{"formula": "InAl3P4", "sg": "P-43m", "case": "O on P's site, an ordered alloy", "xc": "DFT (r2SCAN)", "distance from the O atom to its nearest neighbour, Al (charge +1) [Å]": 1.85, "displacement of the O atom from the lattice site (charge +1) [Å]": 0.56, "distance from the O atom to its nearest neighbour, Al (charge -1) [Å]": 1.76, "displacement of the O atom from the lattice site (charge -1) [Å]": 1.02}